{"formula": "Ir3Rh", "sg": "C2/m", "case": "+3.38% shear strain between [100] and [010]", "xc": "DFT (PBEsol)", "DOS within ~0.2 eV of EF [states/eV per atom]": 0.980, "strain energy Es [meV atom⁻¹]": 9.689, "shearing stress (τ) [GPa]": 6.530}
{"formula": "Ag2CuIn", "sg": "#156", "xc": "DFT (PBE)", "DOS within ~0.2 eV of EF [states/eV per atom]": 0.268, "average Fermi velocity [10⁵ m/s]": 10.39}
{"formula": "Ga2AlAs3", "sg": "Imm2", "case": "+2% uniaxial strain along [010]", "xc": "GFN1-xTB (tight binding)", "average volume per atom [A^3/atom]": 23.4}
{"formula": "MgZnO2", "sg": "#8", "xc": "DFT (PBE)", "lattice constant a [Å]": 10.46, "lattice constant b [Å]": 6.582, "c-axis length [Å]": 7.725, "calculated density [g/cm³]": 4.122, "⟨dNN⟩ [Å]": 1.990, "angle between the a and c axes of the conventional cell [degrees]": 132.5}
{"formula": "La2RuAlO6", "sg": "#148", "xc": "SevenNet-l3i5 (machine-learned potential)", "remark": "without LO-TO splitting", "highest Γ-point phonon frequency [cm⁻¹]": 718}
{"formula": "TiSiO4", "sg": "Cmmm", "xc": "HSE06 hybrid DFT", "computed minimum direct energy gap [eV]": 2.648}
{"formula": "arsenopyrite iron arsenic sulfide", "case": "-2% (100) biaxial strain", "xc": "DFT (PBEsol)", "CBM effective mass [m_0]": 2.34}
{"formula": "Cu3In5Sn3Sb", "sg": "#38", "xc": "PET-OMat-S (machine-learned potential)", "average volume per atom [A^3/atom]": 24.7}
{"formula": "Sn2MgO3", "sg": "#35", "xc": "DFT-LDA", "computed minimum direct energy gap [eV]": 1.230}
{"formula": "CaZrO3", "sg": "Cm", "xc": "DFT (PBE)", "CBM effective mass [m_0]": 1.19}
{"formula": "FeCo2NiB4", "sg": "#6", "xc": "revPBE", "magnetic moment [μB per atom]": 0.05}
{"formula": "Pb2BiTaO6", "sg": "#38", "case": "-1.5% (001) biaxial strain", "xc": "DFT (PBEsol)", "computed energy gap [eV]": 1.43}